First-principles data

r2SCAN gives GdCo2RhB2 (space group Cmmm, No. 65) a calculated band gap of 0.00 eV.